Computed values

formula  space group  functional  formation energy from the elements [eV atom⁻¹]
NaLi$_3$Fe$_2$Ti$_2$(PO$_4$)$_6$  No. 146  r2SCAN+U  -2.6
Hf$_3$VFe$_4$  No. 123  r²SCAN  -0.1
MnFe3N4  I-42m  r²SCAN  -0.2
Mg2Mn2Ta2O9  P-3c1  r2SCAN+U  -2.9
BiP$_5$  No. 11  r²SCAN  0.0
Pd$_4$Cu$_3$Ag  No. 123  r²SCAN  -0.1
Ca$_3$Pd$_4$Sb$_4$  No. 71  r²SCAN  -0.9
Hf$_3$Fe$_2$Pd  No. 123  r²SCAN  -0.3
Zr$_3$S$_4$  No. 65  r²SCAN  -1.8
MgAu$_4$ZnAl$_2$  No. 166  r²SCAN  -0.4
Sc$_4$Rh$_7$Sn$_6$  No. 229  r²SCAN  -0.8
Cs$_2$RbEuCl$_6$  No. 166  r2SCAN+rVV10  -2.4